Simulation summary

a free-standing (111) slab of polar orthorhombic (Pca21) HfO$_2$ with 3 cation layers (1 O²⁻ relocated to the positive face from the negative face for every 90 Å², 1 by 2 surface cell, polar direction parallel to c) was studied in one-shot HSE06 on r2SCAN+rVV10 orbitals and geometries (remark: not checked against measurements; the k-mesh can miss a band edge), where its electron affinity (from the bulk band edge, polarization's positive face) equals 2.01 eV and its electron affinity (from the bulk band edge, polarization's negative face) equals 1.80 eV.
Within one-shot HSE06 on r2SCAN+rVV10 orbitals and geometries, a free-standing (001) slab of polar orthorhombic (Pca21) ZrO$_2$ with 8 cation layers (1 O²⁻ relocated to the positive face from the negative face for every 53 Å², 1 by 2 surface cell, polar direction parallel to c) (remark: not checked against measurements; the k-mesh can miss a band edge) is found to have an electron affinity (from the bulk band edge, polarization's positive face) of 2.86 eV and an electron affinity (from the bulk band edge, polarization's negative face) of 3.00 eV.